DFT results

[r2SCAN+rVV10] YSc2AlN4 (space group Cm), -0.75% biaxial strain in the (100) plane: hole conductivity effective mass (directional harmonic mean) = 0.563 m₀
[GFN1-xTB (tight binding)] alpha-Si3N4, under biaxial strain of -0.5% in the (0001) plane (remark: doubtful): hole conductivity effective mass (directional harmonic mean) = 2.516 m₀
[PW91+U] SrZnSn2O6 (space group R3) (remark: doubtful): hole conductivity effective mass (directional harmonic mean) = 3.209 m₀
[GGA-PBE] SiO2 (space group C2), +1.5% biaxial strain in the (001) plane (remark: doubtful): hole conductivity effective mass (directional harmonic mean) = 4.707 m₀
[GGA-PBE] cristobalite-type BPO4 (space group I-4), uniaxial ε_[110] = -1.5%, ε⊥ = 0 (remark: doubtful): hole conductivity effective mass (directional harmonic mean) = 3.823 m₀
[optB88-vdW] Sn4S2TeSe (space group Pm), -1.2% biaxial strain in the (001) plane: hole conductivity effective mass (directional harmonic mean) = 0.571 m₀
[rSCAN] Cu3NbTe2S2 (space group Cmm2): hole conductivity effective mass (directional harmonic mean) = 0.465 m₀
[GGA-PBE] Ba2SrTi3O9 (space group Cmmm), -0.75% uniaxial strain along [001] (remark: doubtful): hole conductivity effective mass (directional harmonic mean) = 1.207 m₀
[GGA-PBEsol] Ga3AlO6 (space group Cm), uniaxial strain ε = +1.2% along [100] (remark: doubtful): hole conductivity effective mass (directional harmonic mean) = 3.284 m₀
[optB88-vdW] SnSiO4 (space group C2221): hole conductivity effective mass (directional harmonic mean) = 3.479 m₀
[GGA-PBE] pre-perovskite PbTiO3 (space group I4/m), uniaxial ε_[110] = +2%, ε⊥ = 0: hole conductivity effective mass (directional harmonic mean) = 1.201 m₀, strain energy = 1.132 meV atom⁻¹, axial stress under uniaxial loading (tensile positive) = 1.483 GPa
[GGA-PBEsol] In2GaAlO6 (space group Cm), shear strain of +1.12% between the [100] and [010] directions (remark: doubtful: the differences between the cells may be largely numerical noise or rounding): hole conductivity effective mass (directional harmonic mean) = 6.914 m₀
[rev-vdW-DF2] HfZrSe4 (space group P-3m1) (remark: doubtful: the gap is so narrow that the bands may be inverted): hole conductivity effective mass (directional harmonic mean) = 0.283 m₀
[mBJ] Pb2ZrTiO6 (space group R3m): hole conductivity effective mass (directional harmonic mean) = 0.750 m₀
[r²SCAN] double perovskite Cs2AgInF6 (space group Fm-3m) (remark: doubtful): hole conductivity effective mass (directional harmonic mean) = 2.131 m₀
[r²SCAN] cubic KZnF3, uniaxial strain ε = -0.75% along [001] (remark: doubtful): hole conductivity effective mass (directional harmonic mean) = 1.148 m₀
[GLLB-SC] GeSi5C6 (space group P3m1), uniaxial strain ε = -3% along [11-20]: hole conductivity effective mass (directional harmonic mean) = 0.549 m₀
[GGA-PBEsol] Ba2ZrTiO6 (space group Pmm2), pressure: 6 GPa (remark: doubtful): hole conductivity effective mass (directional harmonic mean) = 1.186 m₀
[GGA-PBEsol] InGaAlN3 (space group Imm2): hole conductivity effective mass (directional harmonic mean) = 0.551 m₀
[GGA-PBE] La2ScAlO6 (space group P4/mmm), at 3 GPa (remark: doubtful): hole conductivity effective mass (directional harmonic mean) = 0.767 m₀
[WC] ScInGa2O6 (space group P3m1) (remark: doubtful): hole conductivity effective mass (directional harmonic mean) = 1.017 m₀
[GGA-PBE] YSc2InN4 (space group R3m): hole conductivity effective mass (directional harmonic mean) = 0.420 m₀
[GGA-PBEsol] Ga2Al2P3As (space group Amm2), shear strain of +3.6% between the [001] and [010] directions: hole conductivity effective mass (directional harmonic mean) = 0.268 m₀, strain energy = 5.090 meV atom⁻¹, shear stress = 2.167 GPa
[GGA-PBE] In2Ga3P4As (space group Imm2), under biaxial strain of -0.8% in the (010) plane: hole conductivity effective mass (directional harmonic mean) = 0.134 m₀, strain energy = 1.438 meV atom⁻¹, mean in-plane normal stress in the tension-positive convention = -1.155 GPa
[GGA-PBE] MgZr2O5 (space group Cmcm), -1.5% biaxial strain in the (001) plane (remark: doubtful): hole conductivity effective mass (directional harmonic mean) = 1.553 m₀
[GLLB-SC] GeSi2O6 (space group C2) (remark: doubtful): hole conductivity effective mass (directional harmonic mean) = 3.986 m₀
[GGA-PBEsol] BaSrTi2O6 (space group I4mm), under biaxial strain of +2.4% in the (001) plane (remark: doubtful): hole conductivity effective mass (directional harmonic mean) = 1.159 m₀
[GGA-PBE] Na2OsO4 (space group P-62m), under biaxial strain of -1.2% in the (0001) plane (remark: doubtful: the gap is so narrow that the bands may be inverted): hole conductivity effective mass (directional harmonic mean) = 1.431 m₀
[GGA-PBE] Ag6SiCrO8 (space group R3), on the lattice of Ag6SiMoO8 (remark: doubtful): hole conductivity effective mass (directional harmonic mean) = 4.275 m₀
[GGA-PBE] Rb2CuSbCl6 (space group P-3m1) (remark: doubtful): hole conductivity effective mass (directional harmonic mean) = 4.410 m₀
[r²SCAN] InGaS3 (space group P63/mmc) (remark: doubtful): hole conductivity effective mass (directional harmonic mean) = 0.124 m₀
[PBE+D3(BJ)] Janus SnSSe, under biaxial strain of +0.5% in the (0001) plane: hole conductivity effective mass (directional harmonic mean) = 0.679 m₀, strain energy = 0.454 meV atom⁻¹, mean in-plane normal stress in the tension-positive convention = 0.627 GPa